{"formula": "Ge1 Ti1 Zr1", "sg": "P4/nmm", "case": "with the lattice vectors of TiVGe", "xc": "r²SCAN+rVV10", "remark": "doubtful: the average over energy may be far from the value at the Fermi level itself, and can even change the other way", "density of states within about 0.2 eV of the Fermi energy [states/eV per atom]": 0.528}
{"formula": "Ga1 Mg1 Ru1", "sg": "Pmmm", "case": "biaxial ε_∥ = +1.6%, (100) plane", "xc": "LDA (VWN)", "density of states within about 0.2 eV of the Fermi energy [states/eV per atom]": 0.656, "avg. Fermi velocity v_F [10⁵ m/s]": 4.210}
{"formula": "Cu1 Pd3 Zn2", "sg": "P4/mmm", "xc": "HSE12s", "density of states within about 0.2 eV of the Fermi energy [states/eV per atom]": 0.229}
{"formula": "MgZrIrCo", "sg": "F-43m", "case": "+1.5% biaxial strain in the (110) plane", "xc": "r2SCAN", "density of states within about 0.2 eV of the Fermi energy [states/eV per atom]": 0.277, "avg. Fermi velocity v_F [10⁵ m/s]": 3.265, "strain energy per atom [meV atom⁻¹]": 6.619, "⟨σ_∥⟩ (tension positive) [GPa]": 4.329}
{"formula": "Co3 Si1", "sg": "Fm-3m", "xc": "r2SCAN", "density of states within about 0.2 eV of the Fermi energy [states/eV per atom]": 0.691, "avg. Fermi velocity v_F [10⁵ m/s]": 3.650, "spin polarisation near the Fermi level [%]": -52.29, "largest atomic spin magnetic moment [Bohr magnetons]": 1.777}
{"formula": "Hf3TiCN3", "sg": "Pm-3m", "xc": "MS2", "density of states within about 0.2 eV of the Fermi energy [states/eV per atom]": 0.349}
{"formula": "YAu2Si2", "sg": "I4/mmm", "xc": "HSE06", "density of states within about 0.2 eV of the Fermi energy [states/eV per atom]": 0.194}
{"formula": "SrRuP", "sg": "P4/nmm", "xc": "HSE06", "density of states within about 0.2 eV of the Fermi energy [states/eV per atom]": 0.428, "Hill shear modulus [GPa]": 33.18, "modulus of elasticity (Hill average) [GPa]": 80.27, "single-crystal elastic constant C11 [GPa]": 164.3, "single-crystal elastic constant C12 [GPa]": 43.72, "single-crystal elastic constant C13 [GPa]": 14.12}
{"formula": "As1 Pt5 Y1", "sg": "P4/mmm", "xc": "AM05", "density of states within about 0.2 eV of the Fermi energy [states/eV per atom]": 0.278}
{"formula": "Ni3 Ti1 Zn2", "sg": "P4/mmm", "xc": "r2SCAN", "density of states within about 0.2 eV of the Fermi energy [states/eV per atom]": 0.611, "direction-averaged Drude plasma frequency [eV]": 4.672, "intraband plasma energy for polarisation parallel to the basal plane [eV]": 4.550, "ħω_p,c [eV]": 4.907, "(ρλ)_avg over directions [10⁻¹⁶ Ω m²]": 11.03, "basal-plane ρλ [10⁻¹⁶ Ω m²]": 10.34}
{"formula": "Cu4 S1 Se1 Te2", "sg": "P3m1", "xc": "revTPSS", "density of states within about 0.2 eV of the Fermi energy [states/eV per atom]": 0.728}
{"formula": "Hf1 Sc1 Zr2", "sg": "P4/mmm", "xc": "HSE06", "density of states within about 0.2 eV of the Fermi energy [states/eV per atom]": 1.227, "avg. Fermi velocity v_F [10⁵ m/s]": 2.944, "Hill shear modulus [GPa]": 39.93, "modulus of elasticity (Hill average) [GPa]": 103.2, "single-crystal elastic constant C11 [GPa]": 123.7, "single-crystal elastic constant C12 [GPa]": 62.10}
{"formula": "TaVSn", "sg": "Imma", "xc": "r2SCAN", "density of states within about 0.2 eV of the Fermi energy [states/eV per atom]": 0.637}
{"formula": "CdPtNiPb", "sg": "F-43m", "xc": "LDA", "density of states within about 0.2 eV of the Fermi energy [states/eV per atom]": 0.489, "avg. Fermi velocity v_F [10⁵ m/s]": 6.107, "Hill shear modulus [GPa]": 19.37, "modulus of elasticity (Hill average) [GPa]": 55.65, "single-crystal elastic constant C11 [GPa]": 156.5, "single-crystal elastic constant C12 [GPa]": 140.1}
{"formula": "Cd5 S1 Se2 Te2", "sg": "R3m", "xc": "HSE06", "density of states within about 0.2 eV of the Fermi energy [states/eV per atom]": 0.133}
{"formula": "Ag2 B1", "sg": "Pnnm", "xc": "HSE06", "remark": "doubtful: it relaxed to a cell whose proportions differ from the given one's by over 8%", "density of states within about 0.2 eV of the Fermi energy [states/eV per atom]": 0.307}
{"formula": "Ba1 O2 Rh1", "sg": "Cmcm", "xc": "HSE06", "density of states within about 0.2 eV of the Fermi energy [states/eV per atom]": 0.362}
{"formula": "As2 Er3 S1", "sg": "P-3m1", "case": "with the lattice vectors of Sc3As2S", "xc": "PBEsol", "density of states within about 0.2 eV of the Fermi energy [states/eV per atom]": 3.020, "spin polarisation near the Fermi level [%]": -94.51, "largest atomic spin magnetic moment [Bohr magnetons]": 2.704}
{"formula": "Cu2 Hf1", "sg": "P6/mmm", "xc": "LDA", "density of states within about 0.2 eV of the Fermi energy [states/eV per atom]": 0.479, "avg. Fermi velocity v_F [10⁵ m/s]": 4.641}
{"formula": "Ca1 Ga2 Pd2 Sr1", "sg": "P-3m1", "xc": "WC", "density of states within about 0.2 eV of the Fermi energy [states/eV per atom]": 0.602}
{"formula": "Ag3 Zr1", "sg": "P63/mmc", "xc": "WC", "density of states within about 0.2 eV of the Fermi energy [states/eV per atom]": 0.855}
{"formula": "Au2 Bi1 Cu2 Sn1", "sg": "I4mm", "xc": "r2SCAN", "density of states within about 0.2 eV of the Fermi energy [states/eV per atom]": 0.301}
{"formula": "1T-NbSe2", "xc": "optPBE-vdW", "density of states within about 0.2 eV of the Fermi energy [states/eV per atom]": 0.645, "avg. Fermi velocity v_F [10⁵ m/s]": 4.249}
{"formula": "La1 Ni1 P2 Pd1", "sg": "I-4m2", "xc": "r2SCAN", "density of states within about 0.2 eV of the Fermi energy [states/eV per atom]": 0.344, "direction-averaged Drude plasma frequency [eV]": 4.049, "intraband plasma energy for polarisation parallel to the basal plane [eV]": 3.796, "ħω_p,c [eV]": 4.511, "(ρλ)_avg over directions [10⁻¹⁶ Ω m²]": 16.56, "basal-plane ρλ [10⁻¹⁶ Ω m²]": 18.80}